Calculated properties

A neutral Rh vacancy (site 2 of 2) in tetragonal HfNbRh₆ (P4/mmm, #123) (32-atom cell, μi = μi(pure element)) was studied in HSE (remark: doubtful: it includes the strain energy of another functional's geometry), where its energy of formation equals 3.26 eV. Within r²SCAN, a neutral Zn self-interstitial in orthorhombic PtScZn (Cmcm, #63) (36-atom cell, μi = μi(pure element)) is found to have an energy of formation of 1.49 eV. Within SOGGA, a neutral Mo vacancy in tetragonal MoO₆Sc₂ (P4₂/mnm, #136) (36-atom cell, μi = μi(pure element)) (remark: doubtful: it includes the strain energy of another functional's geometry) is found to have an energy of formation of 13.17 eV. Within PET-OMAD-S (machine-learned potential), neutral antisite Y on the Ga sublattice in rhombohedral Al₃Ga₃Y₂ (R3̄m, #166) (32-atom cell, μi = μi(pure element)) is found to have an energy of formation of 0.19 eV. A neutral Ge vacancy in trigonal Ge₂Pd₆S (P31m, #157) (27-atom cell, μi = μi(pure element)) was studied in PET-OMat-S (machine-learned potential), where its energy of formation equals 1.75 eV. A neutral Te vacancy (site 4 of 7) in rhombohedral STe₇Zn₈ (R3m, #160) (48-atom cell, μi = μi(pure element)) was studied in GGA-PBEsol (remark: doubtful: the cells may differ in a second way, such as a distortion that only some of them made, so their differences needn't come from the stated change), where its energy of formation equals 3.09 eV. A neutral Ga vacancy (14-fold site) in orthorhombic Co₅Ga₆Mn (Immm, #71) (24-atom cell, μi = μi(pure element)) was studied in PET-OMat-S (machine-learned potential), where its energy of formation equals 1.60 eV. Within r2SCAN+rVV10, a neutral Li interstitial in Li2MnTeO6 (C2) (30-atom cell, from the pure elements) is found to have an energy of formation of -2.48 eV. Within TM, a neutral Y vacancy in cubic Au₅Y (F4̄3m, #216) (in the yttrium-rich limit, using a cell of 24 atoms) (remark: doubtful: it includes the strain energy of another functional's geometry) is found to have an energy of formation of 4.28 eV. A neutral Cd vacancy (site 3 of 3) in triclinic Cd₃HgS₅Zn (P1, #1) (30-atom cell, μi = μi(pure element)) was studied in LDA (remark: doubtful: it includes the strain energy of another functional's geometry), where its energy of formation equals 4.07 eV. The neutral Cu interstitial in monoclinic chromium pentafluoride (C2/c, #15) (in the chromium-rich limit, using a cell of 36 atoms) was studied in rVV10, where its energy of formation equals -2.86 eV. Within LDA, a neutral Ni-on-Y antisite in YNiCuZn (R3m) (32-atom cell, from the pure elements) (remark: doubtful: it includes the strain energy of another functional's geometry) is found to have an energy of formation of 3.72 eV.